- P2S5 (space group C2/c), Ge substituting for P, 1 in 8: DFT-LDA net spin magnetization integrated over the cell 0.993 μB, max. atomic spin moment ms 0.512 μB
- In5GaN6 (space group R3), neutral indium vacancy (site 1 of 3), 24-atom cell: MGGAC net spin magnetization integrated over the cell 3.01 μB, max. atomic spin moment ms 0.605 μB
- cobalt chromate (space group C2/c), niobium atom occupying a chromium lattice site, 1 in 6: r2SCAN meta-GGA net spin magnetization integrated over the cell 19 μB, max. atomic spin moment ms 2.707 μB
- NaAgN2O4 (space group Fdd2), neutral N vacancy (site 2 of 2), 32-atom cell: r2SCAN meta-GGA net spin magnetization integrated over the cell 1 μB, max. atomic spin moment ms 0.429 μB
- Rb2AgVSe4 (space group Fddd), tungsten atom occupying a vanadium lattice site, 1 in 4: r2SCAN meta-GGA net spin magnetization integrated over the cell 1 μB, max. atomic spin moment ms 1.019 μB
- CaV2O5 (space group P2_1/m), iridium atom occupying a calcium lattice site, 1 in 4: DFT (PBEsol) (remark: doubtful: it relaxed to a cell whose proportions differ from the given one's by over 8%) net spin magnetization integrated over the cell 0.613 μB, max. atomic spin moment ms 0.679 μB
- V2MnBr6 (space group C2/m), neutral bromine vacancy (next to 3 V), 27-atom cell: r2SCAN meta-GGA (remark: not the ground state) net spin magnetization integrated over the cell 34 μB, max. atomic spin moment ms 4.625 μB
- chalcopyrite magnesium silicon arsenide (space group I-42d), gold atom occupying a silicon lattice site, 6.25% Au: r2SCAN meta-GGA (remark: doubtful: the moment doesn't fit the electron count, so bands are partly filled on this k-mesh) net spin magnetization integrated over the cell 0.500 μB, max. atomic spin moment ms 0.056 μB